Calculated properties

With DD-PBE0 on HSE06 geometries, we obtain for an interstitial Rh atom (Rh_i) in Si (charge 0, spin 1/2, about C2v symmetry, nucleus: Si with 4 Si at 2.36 Å, 6.05 Å from the atom with the most spin, mean of 4 alike) (remark: sensitive to the k-mesh; the isotropic part lacks core polarization) a ²⁹Si a_iso of -2.76 MHz and an anisotropic ²⁹Si hyperfine constant b (A∥ = a + 2b) of -0.88 MHz. With HSE06, we obtain for a substitutional Ge impurity at the N site (Ge_N) in beta-Si3N4 (charge +2, spin 1/2, on the N site with 3 Si at a mean 1.73 Å, about C1 symmetry, nucleus: Si with 3 N at 1.68 to 1.70 Å and 1 Ge at 2.35 Å, 2.35 Å from the atom with the most spin) (remark: this charge is never the stable one; the isotropic part lacks core polarization) a ²⁹Si a_iso of -58.5 MHz and an anisotropic ²⁹Si hyperfine constant b (A∥ = a + 2b) of -17.9 MHz. Calculations on P on Si's site next to a vacancy of C in 4H-SiC (P63mc) (4H polytype, charge +2, spin 1/2, on the quasi-cubic site of C and the quasi-cubic site of Si, about C3v symmetry, nucleus: Si with 4 C at 1.87 to 1.93 Å, 3.05 Å from the atom with the most spin, mean of 3 alike) with HSE06 (remark: the isotropic part lacks core polarization) yield a ²⁹Si a_iso of -23.5 MHz and an anisotropic ²⁹Si hyperfine constant b (A∥ = a + 2b) of -3.77 MHz. Calculations on a substitutional Fe impurity at the Si site (Fe_Si) in sinoite (Si2N2O) (charge -2, spin 2, about C1 symmetry, nucleus: Si with 1 O at 1.56 Å and 3 N at 1.74 to 1.75 Å, 3.13 Å from the atom with the most spin) with DD-PBE0 on HSE06 geometries (remark: the isotropic part lacks core polarization) yield a ²⁹Si a_iso of -5.16 MHz and an anisotropic ²⁹Si hyperfine constant b (A∥ = a + 2b) of -0.59 MHz. With PBEsol on HSE06 geometries, we obtain for a substitutional Fe impurity at the Si site (Fe_Si) in alpha-quartz SiO2 (charge -1, spin 5/2, about C2 symmetry, nucleus: Si with 4 O at 1.58 to 1.63 Å, 3.14 Å from the atom with the most spin, mean of 2 alike) (remark: the isotropic part lacks core polarization) a ²⁹Si a_iso of -7.33 MHz and an anisotropic ²⁹Si hyperfine constant b (A∥ = a + 2b) of -0.75 MHz.